{"formula": "FeBaSi3", "sg": "I4mm, No. 107", "case": "(100) face, 10.6 Å film", "xc": "DFT-r2SCAN", "density of states within about 0.2 eV of the Fermi level [states/eV per atom]": 0.564, "spin polarisation near the Fermi level [%]": -32.13, "largest spin moment on one atom [μB]": 2.594}
{"formula": "Mo2NbSe2Te4", "sg": "P3m1, No. 156", "case": "neutral Mo monovacancy (V_{Mo}) (site 2 of 2), 36-atom cell, from the pure elements", "xc": "DFT-HSE06", "remark": "doubtful: it includes the strain energy of another functional's geometry", "formation energy [eV]": 3.49}
{"formula": "Pb2Sn3HgTe6", "sg": "P-1", "case": "neutral Te vacancy (next to 2 Hg, 1 Pb and 3 Sn), 36-atom cell", "xc": "r2SCAN+rVV10", "density of states within about 0.4 eV of the Fermi level [states/eV per atom]": 0.282}
{"formula": "MgRh2Al", "sg": "P4/mmm", "case": "(110) surface, 4.2 Å film", "xc": "DFT-HSE06", "calculated band gap [eV]": 0.00}
{"formula": "Sn2Ti6ZrSi2", "sg": "R3m, No. 160", "xc": "DFT-PBEsol", "formation energy [eV/atom]": -0.54}
{"formula": "InIrY2", "sg": "P4/mmm, No. 123", "xc": "vdW-DF3-opt1", "mean Fermi velocity [10⁵ m/s]": 4.859}
{"formula": "ZnCd2SSe2", "sg": "P3m1, No. 156", "case": "(11-20) face, 10.3 Å film", "xc": "r2SCAN+D4", "ionization potential [eV]": 6.04}
{"formula": "Zr2O", "sg": "P312, No. 149", "case": "neutral O monovacancy (V_{O}) (site 3 of 5), 36-atom cell", "xc": "DFT-r2SCAN", "density of states within about 0.4 eV of the Fermi level [states/eV per atom]": 0.447}
{"formula": "molybdenum(IV) telluride", "case": "Al on the Mo site (Al_{Mo}) in a sheet, 11.1% Al", "xc": "DFT-r2SCAN", "height between the outermost atoms [Å]": 3.726, "mean distance from the doped site to its 6 nearest neighbours [Å]": 2.775, "change in area per atom [%]": 1.891}
{"formula": "Al8Sc3La", "sg": "Cm, No. 8", "case": "Mg on the Sc site (Mg_{Sc}) (next to 12 Al, 3 La and 1 Sc), 1 in 9", "xc": "DFT-PBEsol", "substitution energy [eV]": 1.02}
{"formula": "Pd8Pt2Mg", "sg": "P-1, No. 2", "case": "neutral Pt monovacancy (V_{Pt}), 33-atom cell, from the pure elements", "xc": "DFT-r2SCAN", "formation energy [eV]": 1.39}
{"formula": "Sn2ZnCa4", "sg": "R-3m, No. 166", "case": "neutral H interstitial (H_{i}), 28-atom cell, from the pure elements", "xc": "AM05", "remark": "doubtful: it includes the strain energy of another functional's geometry", "formation energy [eV]": 0.17}
{"formula": "ScPt6In", "sg": "P4/mmm", "xc": "AM05", "density of states within about 0.4 eV of the Fermi level [states/eV per atom]": 0.614}
{"formula": "InMgSiN3", "sg": "Cc, No. 9", "xc": "DFT-r2SCAN", "volume [Å³/atom]": 12.1}
{"formula": "AlCrTaC", "sg": "P-6m2, No. 187", "case": "(11-20) face, 7.4 Å film", "xc": "DFT-PBEsol", "remark": "doubtful", "magnetic moment [μB/atom]": 0.20}
{"formula": "FeCuAl", "sg": "P4/nmm", "xc": "SCAN+rVV10", "remark": "doubtful: it includes the strain energy of another functional's geometry", "formation energy [eV/atom]": -0.28}
{"formula": "AlPt3", "sg": "I4/mcm, No. 140", "case": "Nb on the Al site (Nb_{Al}), 25% Nb", "xc": "DFT (LDA)", "density of states within about 0.4 eV of the Fermi level [states/eV per atom]": 0.491}
{"formula": "HgCdMg2Se4", "sg": "Cm, No. 8", "xc": "GLLB-SC", "hole mass (harmonic mean over directions) [m_e]": 0.452}
{"formula": "HfNbTi2C4", "sg": "Cm", "xc": "DFT-PBEsol", "elastic Debye temperature [K]": 746.7}
{"formula": "AgAu4Pt", "sg": "Cmc21, No. 36", "xc": "DFT-HSE06", "remark": "doubtful: it includes the strain energy of another functional's geometry", "formation energy [eV/atom]": -0.01}
{"formula": "Zr2N", "sg": "P-3m1", "xc": "DFT-HSE06", "density of states within about 0.4 eV of the Fermi level [states/eV per atom]": 0.606}
{"formula": "ZnW4Ta5", "sg": "P4/mmm, No. 123", "case": "(101) face, 6.3 Å film", "xc": "DFT-r2SCAN", "surface energy [J/m2]": 3.54}
{"formula": "Ni2Sn3", "sg": "R-3c", "xc": "DFT (LDA)", "lowest optical phonon at the zone centre (negative if imaginary) [cm⁻¹]": 51.88}
{"formula": "Ag3O", "sg": "P-31m, No. 162", "xc": "DFT-r2SCAN", "lattice constant a [Å]": 5.324, "lattice constant c [Å]": 4.968, "density [g/cm³]": 9.247, "mean distance to the nearest neighbour [Å]": 2.302, "mean distance from Ag to its 2 nearest neighbours [Å]": 2.302, "observed": "a = 5.32, c = 4.95 Å"}
{"formula": "TiHfGe2O8", "sg": "Imm2, No. 44", "case": "neutral Ge monovacancy (V_{Ge}) (site 1 of 2), 24-atom cell", "xc": "DFT-r2SCAN", "remark": "doubtful", "net spin moment of the cell [μB]": 1.945}
{"formula": "FeTeSe", "sg": "P2/m, No. 10", "case": "neutral Se monovacancy (V_{Se}), 24-atom cell", "xc": "DFT-HSE06", "net spin moment of the cell [μB]": 6, "largest spin moment on one atom [μB]": 2.304}
{"formula": "AgNa2SbCl6", "sg": "R3, No. 146", "case": "Mn on the Ag site (Mn_{Ag}), 1 in 4", "xc": "DFT-PBEsol", "substitution energy [eV]": 0.44}
{"formula": "ZnPt2Si2", "sg": "C2/m, No. 12", "case": "Ge on the Si site (Ge_{Si}), 25% Ge", "xc": "r2SCAN+SOC", "density of states within about 0.4 eV of the Fermi level [states/eV per atom]": 0.254}
{"formula": "ErNaRb2F6", "sg": "Fm-3m, No. 225", "case": "Cd on the Na site (Cd_{Na}), 1 in 4", "xc": "DFT-PBEsol", "net spin moment of the cell [μB]": 11, "largest spin moment on one atom [μB]": 2.695}
{"formula": "Cu4La2As2P", "sg": "C2221, No. 20", "xc": "PET-OMat-S (machine-learned potential)", "formation energy [eV/atom]": -0.63}
{"formula": "LuCuAs2", "sg": "P4/nmm", "case": "Mn substituting for Cu, 1 in 8", "xc": "DFT-r2SCAN", "density of states within about 0.4 eV of the Fermi level [states/eV per atom]": 0.194, "spin polarisation near the Fermi level [%]": 7.74, "net spin moment of the cell [μB]": 4.537, "largest spin moment on one atom [μB]": 3.906}
{"formula": "InTiHfN", "sg": "P-3m1, No. 164", "case": "(10-10) face, 8.2 Å film", "xc": "BEEF-vdW", "remark": "doubtful: it includes the strain energy of another functional's geometry", "surface energy [J/m2]": 2.08}